cubic diamond (carbon) was studied in HSE06@PBE, where its calculated Eg equals 5.26 eV. Experimentally, C (Fd-3m) has a band gap of 5.4 eV (diamond, 300 K).
Within LDA, the (100) surface of La4Ag3Sn (space group I4/mmm, tetragonal) (13.5 Å film) is found to have a calculated Eg of 0.00 eV.
Within HSE06, TiMoC2 (space group R-3m) is found to have a calculated Eg of 0.00 eV.
Within r2SCAN, Hf2Ru (space group P4/mmm, tetragonal) is found to have a calculated Eg of 0.00 eV.
Within PBEsol, a (100) film of ScNiC2 (about 8 Å thick, with Co for the outermost Ni) is found to have a calculated Eg of 0.00 eV.
The (101) surface of Mg4ZnIn5 (space group P4/mmm, tetragonal) (9.4 Å film) was studied in LDA, where its calculated Eg equals 0.00 eV.
Within HSE06, a (110)-oriented film of MgPdAuZn (about 13 Å thick, with Cu for the outermost Au) is found to have a calculated Eg of 0.00 eV.
Within PBEsol, the (010) surface of Cs2Tl3Cl5 (space group C2/m, monoclinic) (4.6 Å film) is found to have a calculated Eg of 3.93 eV.
Within BEEF-vdW, the (010) surface of Ti3C2O (space group C2/m) (9.1 Å film) is found to have a calculated Eg of 0.00 eV.
FeCo6Ga3 (space group P21/m) was studied in PBEsol, where its calculated Eg equals 0.00 eV.
Within HSEsol, Ca2Pb (space group Pnma) is found to have a calculated Eg of 0.00 eV. As measured, it has a band gap of 0.46 eV (PbCl2 type).
Within PBEsol, La6AlCrO2 (space group Fm-3m) is found to have a calculated Eg of 0.00 eV.
A (001)-oriented film of HfCoAl2 (about 13 Å thick (on the ordered crystal's own axes), with Sn for the outermost Al) was studied in HISS, where its calculated Eg equals 0.00 eV.
Within HSE06, a (110)-oriented film of CaYPt2 (about 10 Å thick (on the ordered crystal's own axes), with Ba for the outermost Ca) is found to have a calculated Eg of 0.00 eV.
The (100) surface of Ir4Al (space group I4/m, tetragonal) (9.0 Å film) was studied in r2SCAN, where its calculated Eg equals 0.00 eV.
BaSr2Zn (space group P4/mmm, tetragonal) was studied in HSE06, where its calculated Eg equals 0.00 eV.